DFT results

Task: estimate the LAK on r2SCAN geometries result for an O atom (bonded to 2 In and 1 Ga; 2.93 Å from the defect) at an O vacancy (charge 0; the missing O was bonded to 1 In, 1 Ga and 1 Zn; nearest metals Zn at 1.4 Å, Ga at 1.7 Å, In at 1.9 Å, Zn at 2.8 Å and Zn at 3.4 Å) in low-density amorphous InGaZnO<sub>4</sub> (5.53 g/cm³) (remark: such values missed their lab check; a learned potential made the glass).
Answer: C_Q(¹⁷O) 5.36 MHz